Computed values

K2OsO4 [P-62m] by DFT (r2SCAN) -> E_form -1.57 eV atom⁻¹
GeSeS [Pm] by r²SCAN+D4 -> magnetic moment 0.00 μB per atom